Computed values

With transition-state theory on optB88-vdW//r2SCAN+rVV10 (no better than guessing on published processes), we obtain for the initial uptake of tricarbonyl(trimethylenemethane)ruthenium after the inhibitor aniline (100 Pa; a layer with a one-molecule gap in each cell wherever it stays) on clean Mo(110) vs. amorphous SiO2 with 4.1 OH/nm² (p_precursor = 10 Pa) (remark: r2SCAN+rVV10 missed its lab check on sticking probabilities; first steps on ideal surfaces, not a film's selectivity; one patch of a glass that a learned potential made; the reference surface relaxed to a lower form; the slab has a lower form; this approach missed its lab check on selectivity; uptake on Mo(110) may be too high) a lg of the substrate-to-substrate uptake rate ratio, Mo(110) divided by SiO2, T = 150 °C of 4.6.